Computed values

According to r2SCAN, an O atom (bonded to 3 In and 1 Zn; 2.64 Å from the defect) at an O vacancy holding one H (charge +1; as H on metal; the missing O was bonded to 3 In; nearest metals In at 2.0 Å, In at 2.2 Å, In at 2.3 Å, Ga at 3.2 Å and Zn at 3.6 Å) in low-density non-crystalline InGaZnO4 (mass density 4.75 g/cm³) (remark: not checked against measurements; a learned potential made the glass; without the cell's charged background, about 0.2 eV higher per unit of positive charge; with the core hole its sign may differ) has an initial-state O 1s core-level binding energy shift relative to the O average in the defect-free film of 0.94 eV and an initial-state chemical shift of the O 1s XPS binding energy from the same atom's defect-free value of 0.37 eV.